{"formula": "amorphous indium gallium zinc oxide with an atomic ratio of In:Ga:Zn = 2:2:1", "case": "Ga atom (bonded to 4 O; 2.69 Å from the defect) at interstitial H (charge +1; as a hydroxyl; nearest metals Ga at 2.4 Å, In at 2.5 Å, Ga at 2.7 Å, Ga at 2.8 Å and In at 3.2 Å)", "xc": "LAK on r2SCAN geometries", "remark": "such values missed their lab check; a learned potential made the glass", "C_Q(⁷¹Ga) [MHz]": 12.1}
{"formula": "wurtzite GaN with Mg on 6.25% of the cation sites and compensating vacancies on 2.08% of the N sites", "case": "0 GPa, one Ga₄₅Mg₃N₄₇ quasirandom supercell, spatially uniform +P to −P switching through P6_3/mmc", "xc": "r2SCAN meta-GGA", "remark": "the same calculation in r2SCAN+rVV10 missed its lab check; real films switch at far lower fields", "forward-switching intrinsic Ec, from the steepest gradient of the energy–polarization path [MV/cm]": 41.5, "ideal coercive field from the steepest point of the switching energy profile, backward [MV/cm]": 42.9}
{"formula": "diamond cubic Si", "case": "Gd at a substitutional site, under the most favourable growth conditions for the dopant, Δμ_Gd = -1.98 eV and Δμ_Si = 0 eV relative to the elemental phases", "xc": "r2SCAN with HSE06 band edges", "remark": "not converged with the cell's size; the guest's 4f shell is frozen; not checked against measurements", "ΔEf(q = +1) with the Fermi energy at the VBM [eV]": 3.90, "ΔEf(q = 0) with the Fermi energy at the VBM [eV]": 4.42, "ΔEf(q = -1) with the Fermi energy at the VBM [eV]": 5.14, "midgap formation energy [eV]": 4.42}
{"formula": "amorphous indium gallium zinc oxide with an atomic ratio of In:Ga:Zn = 4:1:1", "case": "O atom (bonded to 3 In; to 4 In without the defect; 2.37 Å from the defect) at an O vacancy holding two H (charge +2; as one H on metal and a hydroxyl; the missing O was bonded to 4 In; nearest metals In at 2.1 Å, In at 2.2 Å, In at 2.3 Å, In at 2.7 Å and In at 3.6 Å)", "xc": "LAK on r2SCAN geometries", "remark": "such values missed their lab check; a learned potential made the glass; includes a lasting rearrangement of the glass", "¹⁷O quadrupolar coupling constant C_Q [MHz]": 2.56}
{"formula": "Mo", "sg": "Im3̄m, cubic", "case": "[11̄1] step on the (110) surface, vicinal model: unreconstructed (3 2 1̄), single-height steps, terrace width = 6.4 Å", "xc": "r2SCAN+rVV10 on rescaled PBEsol geometries", "remark": "such dipoles came out smaller than the few measured ones", "step dipole moment per repeat unit (positive when it reduces the work function) [D]": 0.194}
{"formula": "fluorinated rutile SnO2(110), with 4.7 terminal F and 4.7 bridging F per nm², after adsorbing 1.6 HF per nm²", "case": "reaction HF(g) → HF(surface, split or whole), 1.29 nm² cell", "xc": "rev-vdW-DF2//r2SCAN+rVV10", "remark": "not checked against measurements; sensitive to the slab's thickness", "ΔEr averaged over coverage from 0 to this value [eV]": -0.34, "average ΔE of reaction over the coverage range from 0.8 per nm² to the present coverage [eV]": -0.35}
{"formula": "Al3Ni", "sg": "Pnma", "case": "0.2 at.% excess Al", "xc": "r2SCAN + transition-state theory with r2SCAN vibrations", "remark": "this method missed its lab check on diffusion in compounds; leaves out a mechanism that could be faster; a lower path may exist", "Ea of the net-transport (non-tracer) diffusivity of Al along a at 300 °C [eV]": 2.46, "base-10 logarithm of the net-transport diffusion coefficient of aluminum along [100], as distinct from its tracer value, in cm²/s at 100 °C": -33.4, "base-10 logarithm of the net-transport diffusion coefficient of aluminum along [100], as distinct from its tracer value, in cm²/s at 300 °C": -21.8, "base-10 logarithm of the net-transport diffusion coefficient of aluminum along [100], as distinct from its tracer value, in cm²/s at 400 °C": -18.6, "frequency factor D0 for net Al transport along a (not the tracer value) [cm²/s]": 0.7, "activation volume for net-transport (non-tracer) diffusion of Al along the a axis [atomic volumes]": 0.58}
{"formula": "a-InGaO (In:Ga = 2:1)", "case": "Ga atom (with a share of the trapped electrons; neighbours O at 1.86, 1.89 and 1.90 Å; nearest metal In at 2.64 Å; 2.92 Å from the defect) at an O vacancy holding one H (charge -1; as H on metal; the missing O was bonded to 2 In and 1 Ga; nearest metals In at 1.8 Å, In at 2.2 Å, Ga at 2.9 Å, Ga at 3.2 Å and Ga at 3.2 Å)", "xc": "LAK on r2SCAN geometries", "remark": "such values missed their lab check; a learned potential made the glass; it may ionize in a larger cell; metals trap two of the electrons, and in HSE06 such forms are almost never as stable as charge +1", "C_Q(⁷¹Ga) [MHz]": -9.9, "ηQ": 0.48}
{"formula": "initially bare InP(110), after adsorbing 12.2 Cl per nm²", "case": "1.47 nm² cell", "xc": "r2SCAN+rVV10", "remark": "a rebuilt layer, which a real surface needn't reach; from a provisional projection", "back-bond strength as mean ICOHP before modification, In–P bonds that stay intact at surface In bonding to 1 added Cl [eV]": -4.35, "back-bond strength as mean ICOHP after modification, intact In–P bonds of surface In bonded to 1 added Cl [eV]": -4.63}
{"formula": "one Ir atom on suspended graphene bearing a triple-vacancy defect", "case": "adsorption configuration, supercell of 69 atoms excluding the adatom", "xc": "r2SCAN+rVV10", "adatom-side work function [eV]": 4.96}
{"formula": "fluorinated anatase TiO₂(101), with 10.3 F per nm²", "case": "reaction TiCl2* + F* + SiCl4(g) → TiCl3* + SiFCl3(g) at a top Ti atom (originally bonded to 4 O and 2 F), surface unit cell of 1.16 nm²", "xc": "r2SCAN+rVV10", "remark": "not checked against measurements; a state may be metastable", "reaction energy of ligand uptake [eV]": 0.99}
{"formula": "fluorite CaF₂", "case": "Ca-site vanadium", "xc": "r2SCAN with HSE06 band edges", "remark": "a charge may not be stable; this method missed its lab check", "lower limit of the stable charge states [e]": -3}
{"formula": "CH₂C(CH₂)NCHC(ads) → CH₂C(CH₂)N(ads) + CHC(ads) on NiSi₂(111) with Si termination", "xc": "rev-vdW-DF2", "breaking C-N bond distance at the TS [angstrom]": 2.22, "magnitude of the imaginary vibrational wavenumber at the saddle point, slab kept rigid [cm^-1]": 360, "net Bader charge on the adsorbate in the activated complex [e]": -2.63, "ZPE correction to the forward barrier [eV]": -0.11}
{"formula": "amorphous indium gallium zinc oxide with an atomic ratio of In:Ga:Zn = 1:3:2", "case": "O atom (neighbours Ga at 1.80 Å (which has 4 O), Ga at 1.82 Å (3 O), In at 2.16 Å (6 O); 2.61 Å from the defect) at an O vacancy holding one H (charge +1; as H on metal; the missing O was bonded to 1 In and 2 Ga; nearest metals Ga at 1.9 Å, Ga at 1.9 Å, In at 2.7 Å, Zn at 3.4 Å and In at 3.5 Å)", "xc": "LAK on r2SCAN geometries", "remark": "such values missed their lab check; a learned potential made the glass", "¹⁷O quadrupolar coupling constant C_Q [MHz]": 4.50, "ηQ": 0.54}
{"formula": "aqueous oxidation of the Si-Si bond of SiH2(OH)-SiH2CH3 (a cluster model of carbon-doped silicon) by HO2⁻", "case": "3 extra explicit H2O, [etchant] = 1 M, multistep oxidation pathway", "xc": "ωB97M-V/C-PCM//B3LYP-D4", "remark": "this method missed its lab check", "Gibbs free energy barrier at 25 °C (largest rise from the reactants or any preceding minimum) [kJ mol⁻¹]": 33.1, "log10 of the Eyring rate constant per bond (s⁻¹) at 25 °C and 1 M etchant": 7.0}
{"formula": "cubic Y₂O₃", "sg": "Ia3̄, cubic", "case": "Si-vacancy pair (Si_Y–V_O), minimum-energy configuration at every charge state", "xc": "r2SCAN meta-GGA", "remark": "not checked against measurements", "relaxation volume in charge state +2 with the Fermi level at the valence band maximum [Å³]": -12.8, "charge-state +2 relaxation volume, Fermi level pinned to the conduction band edge [Å³]": -4.1}